DFT results

## CoIr2Ru3 [No. 164]
DFT (PBE) results
remark: doubtful: it includes the strain energy of another functional's geometry
formation energy: 0.09 eV/atom

## Cs3As [Fm-3m]
DFT (PBE) results
formation energy: -0.21 eV/atom

## Al2Ga2NAs3 [No. 38]
PET-MAD-S 1.6+D3(BJ) (machine-learned potential) results
formation energy: -0.40 eV/atom

## ordered Rb0.5Li0.5Au [No. 123]
DFT (PBEsol) results
formation energy: -0.20 eV/atom

## ordered Sc0.5Ga0.5N [No. 123]
DFT (PBEsol) results
formation energy: -1.28 eV/atom

## LiFeS2 [C2/m]
DFT (PBE) results
remark: doubtful: it includes the strain energy of another functional's geometry
formation energy: -0.75 eV/atom

## ordered Mg0.25Hg0.5Zn0.25Se [No. 5]
SevenNet-l3i5 (machine-learned potential) results
formation energy: -0.57 eV/atom

## ordered AlP0.6As0.4 [No. 119]
DFT (PBE) results
remark: doubtful: it includes the strain energy of another functional's geometry
formation energy: -0.57 eV/atom

## MoNbSe2Te2, 2D sheet
DFT (PBE) results
formation energy: -0.54 eV/atom

## PbSi3C2Ge2 [No. 25]
PET-MAD-S 1.6 (machine-learned potential) results
formation energy: 0.39 eV/atom

## MnK2CsF5 [No. 127]
PBE+U results
formation energy: -2.88 eV/atom

## AlScO3 [No. 8]
DFT (PBEsol) results
formation energy: -3.24 eV/atom

## Sn2CoAu [No. 51]
DFT (PBEsol) results
formation energy: -0.17 eV/atom

## ordered Ge1.5Si1.5P4 [No. 5]
DFT (PBEsol) results
formation energy: 0.10 eV/atom

## CoYRb4O5 [No. 63]
PBE+U results
formation energy: -1.79 eV/atom

## SnPbSSe [Pm]
DFT-LDA results
remark: doubtful: it includes the strain energy of another functional's geometry
formation energy: -0.49 eV/atom